Calculated properties

[r2SCAN+rVV10] (211) As₅Se₈ surface (space group F4̄3m, #216): surface energy per unit area = 0.2 J m-2
[r2SCAN] brownmillerite GaMnSr₂O₅ (remark: the crystal is unstable): reaction energy for O₂ evolution = 7.21 eV per molecule
[r2SCAN+rVV10] (100) CaB₂C₄ surface (space group Amm2, #38): surface energy per unit area = 1.4 J m-2
[LDA] Ti3ON (space group R3c), (11-23) surface: surface energy per unit area = 2.3 J m-2
[r2SCAN+rVV10] ordered InSe₀.₅S₂.₅ (space group P1, #1): formation energy = -0.3 eV/atom
[r2SCAN] YTiNbO6 (space group P21/c), (11-1) surface: surface energy per unit area = 1.3 J m-2
[r2SCAN] Cu₃Te₂ (space group P2₁/m, #11): total magnetic moment per atom = 0.0 μB per atom
[r2SCAN] Ta11Al4 (space group P42/mnm): computed Eg = 0.0 eV